| formula | symmetry | case | theory | ionization energy [eV] |
|---|---|---|---|---|
| orthorhombic cesium molybdate | - | (001) surface | r2SCAN+rVV10 | 5.72 |
| L11 silver antimony telluride | - | (01-15) surface | DFT (r2SCAN) | 4.57 |
| BiMg2O6As | Cmcm, #63 | (130) surface | DFT (r2SCAN) | 5.88 |
| CuAs2O6 | C2/m, #12 | (11-2) surface | DFT (r2SCAN) | 6.99 |